Calculated properties

Formula; System; Method; Remark; Result
wet-chemical Si-H bond oxidation by aqueous HOCl in a Si(SiH3)3-H cluster representing silicon; etchant conc. 1 M, single-step oxidation, 3 added explicit H₂O; LC-ωPBE-D3(BJ)/SMD//B3LYP-D4; this method missed its lab check; Gibbs energy of the transition state relative to the separated reactants (Si-O forms, H-O forms, Si-H breaks, O-Cl breaks and H transfer, 25 °C) 163.5 kJ/mol
H3O⁺-assisted hydrolysis of the Zr–N bond of Zr(OH)3-NH2 (a model cluster for the oxidized zirconium nitride surface) in water; hydrolytic pathway, 1 M etchant, 3 added explicit waters; LC-ωPBE-D3(BJ)/SMD//B3LYP-D4; "this method missed its lab check; includes the metal's uptake of water; the metal may hold too few waters"; "free energy of the activated complex relative to the isolated reactants, Zr-N rupture and H transfer, 25 °C -67.9 kJ/mol; ΔG of the product complex vs. separated reactants (25 °C) -129.2 kJ/mol"
aqueous cleavage, by acid hydrolysis with H3O⁺, of the Hf-O bond of Hf(OH)3-OSi(OH)3 in a cluster model of hafnium silicate; hydrolytic pathway, 1 M etchant, 3 added explicit waters; ωB97M-V/SMD//B3LYP-D4; "this method missed its lab check; includes the metal's uptake of water; the metal may hold too few waters; forms with a further bridge, which can be much lower, were left out"; Gibbs free energy of activation for Hf–O bond cleavage at 25 °C relative to the separated reactants -11.6 kJ/mol
Y-O bond-breaking step in wet etching of Y2O3 (modeled by the Y(OH)F(H2O)-OY(OH)2(H2O) cluster) by liquid water; 3 extra explicit H2O, pure water, hydrolysis reaction; ωB97M-V/SMD//B3LYP-D4; "this method missed its lab check; includes the metal's uptake of water; the metal may hold too few waters; forms with a further bridge, which can be much lower, were left out"; "Gibbs free energy of activation for Y–O bond cleavage at 25 °C relative to the separated reactants -40.5 kJ/mol; ΔG of the product complex vs. separated reactants (25 °C) -52.4 kJ/mol"